{"compound": "Cu3La3Sb4", "space_group": "I-43d, cubic", "system": "121Sb Mössbauer parameters", "method": "r2SCAN", "isomer shift against InSb (Sb) [mm/s]": 0.96, "quadrupole coupling (Sb) [mm/s]": 8.27, "field gradient Vzz (Sb) [×10²¹ V/m²]": -18.9, "field gradient's asymmetry (Sb)": 0.00}
{"compound": "K2SbCl5", "space_group": "P21/c", "system": "121Sb Mössbauer spectrum", "method": "r²SCAN+rVV10", "isomer shift against InSb (Sb) [mm/s]": -7.72, "quadrupole coupling (Sb) [mm/s]": 6.53, "field gradient Vzz (Sb) [×10²¹ V/m²]": -14.9, "field gradient's asymmetry (Sb)": 0.12}
{"compound": "Ba4GeSb4", "space_group": "P4_2/nmc, tetragonal", "system": "121Sb Mössbauer parameters", "method": "r²SCAN+rVV10", "isomer shift against InSb (Sb) [mm/s]": 0.54, "quadrupole coupling (Sb) [mm/s]": -18.02, "field gradient Vzz (Sb) [×10²¹ V/m²]": 41.1, "field gradient's asymmetry (Sb)": 0.23}
{"compound": "Sn2AuNi2Sb2", "space_group": "R-3m, rhombohedral", "system": "121Sb Mössbauer parameters", "method": "r2SCAN", "isomer shift against InSb (Sb) [mm/s]": -0.85, "quadrupole coupling (Sb) [mm/s]": -3.13, "field gradient Vzz (Sb) [×10²¹ V/m²]": 7.13, "field gradient's asymmetry (Sb)": 0.00}
{"compound": "Ag3SbTe4", "space_group": "Pmn21", "system": "121Sb Mössbauer spectrum", "method": "r²SCAN+rVV10", "isomer shift against InSb (Sb) [mm/s]": -0.75, "quadrupole coupling (Sb) [mm/s]": -0.48, "field gradient Vzz (Sb) [×10²¹ V/m²]": 1.10, "field gradient's asymmetry (Sb)": 0.59}
{"compound": "RuMnTiSb", "space_group": "F-43m, cubic", "system": "121Sb Mössbauer parameters", "method": "r2SCAN", "isomer shift against InSb (Sb) [mm/s]": 4.24, "quadrupole coupling (Sb) [mm/s]": 0.00}
{"compound": "MnPtSbO6", "space_group": "Pc", "system": "121Sb Mössbauer spectrum", "method": "r2SCAN", "isomer shift against InSb (Sb) [mm/s]": 7.04, "quadrupole coupling (Sb) [mm/s]": -2.60, "field gradient Vzz (Sb) [×10²¹ V/m²]": 5.93, "field gradient's asymmetry (Sb)": 0.87}
{"compound": "VCaSbO6", "space_group": "P-31c, trigonal", "system": "121Sb Mössbauer parameters", "method": "r2SCAN", "isomer shift against InSb (Sb) [mm/s]": 7.89, "quadrupole coupling (Sb) [mm/s]": -1.17, "field gradient Vzz (Sb) [×10²¹ V/m²]": 2.66, "field gradient's asymmetry (Sb)": 0.00}
{"compound": "InSbO4", "space_group": "Cmmm, orthorhombic", "system": "121Sb Mössbauer parameters", "method": "r2SCAN", "isomer shift against InSb (Sb) [mm/s]": 7.98, "quadrupole coupling (Sb) [mm/s]": -5.67, "field gradient Vzz (Sb) [×10²¹ V/m²]": 12.9, "field gradient's asymmetry (Sb)": 0.93}
{"compound": "Tl2InSbBr6", "space_group": "R3", "system": "121Sb Mössbauer spectrum", "method": "r²SCAN+rVV10", "isomer shift against InSb (Sb) [mm/s]": -8.65, "quadrupole coupling (Sb) [mm/s]": 2.59, "field gradient Vzz (Sb) [×10²¹ V/m²]": -5.90, "field gradient's asymmetry (Sb)": 0.00}
{"compound": "NdSr2SbO6", "space_group": "P2_1/c, monoclinic", "system": "121Sb Mössbauer parameters", "method": "r2SCAN", "isomer shift against InSb (Sb) [mm/s]": 8.18, "quadrupole coupling (Sb) [mm/s]": 0.52, "field gradient Vzz (Sb) [×10²¹ V/m²]": 1.19, "field gradient's asymmetry (Sb)": 0.98}
{"compound": "MgCaCs2Sb2", "space_group": "P-4m2, tetragonal", "system": "121Sb Mössbauer parameters", "method": "r²SCAN+rVV10", "isomer shift against InSb (Sb) [mm/s]": 1.12, "quadrupole coupling (Sb) [mm/s]": 7.53, "field gradient Vzz (Sb) [×10²¹ V/m²]": -17.2, "field gradient's asymmetry (Sb)": 0.70}
{"compound": "VGeSb", "space_group": "P4/nmm, tetragonal", "system": "121Sb Mössbauer parameters", "method": "r2SCAN", "isomer shift against InSb (Sb) [mm/s]": 0.20, "quadrupole coupling (Sb) [mm/s]": -2.01, "field gradient Vzz (Sb) [×10²¹ V/m²]": 4.59, "field gradient's asymmetry (Sb)": 0.00}
{"compound": "CuBa4Sb3O12", "space_group": "Im-3m, cubic", "system": "121Sb Mössbauer parameters", "method": "r2SCAN", "isomer shift against InSb (Sb) [mm/s]": 5.56, "quadrupole coupling (Sb) [mm/s]": 10.71, "field gradient Vzz (Sb) [×10²¹ V/m²]": -24.4, "field gradient's asymmetry (Sb)": 0.00}
{"compound": "Rh6LaSi3Sb", "space_group": "P-6m2, hexagonal", "system": "121Sb Mössbauer parameters", "method": "r2SCAN", "isomer shift against InSb (Sb) [mm/s]": 2.85, "quadrupole coupling (Sb) [mm/s]": -1.27, "field gradient Vzz (Sb) [×10²¹ V/m²]": 2.90, "field gradient's asymmetry (Sb)": 0.00}
{"compound": "Ba8Sb3AsI4", "space_group": "R-3m, rhombohedral", "system": "121Sb Mössbauer parameters", "method": "r²SCAN+rVV10", "isomer shift against InSb (Sb) [mm/s]": 1.17, "quadrupole coupling (Sb) [mm/s]": -2.07, "field gradient Vzz (Sb) [×10²¹ V/m²]": 4.72, "field gradient's asymmetry (Sb)": 0.34}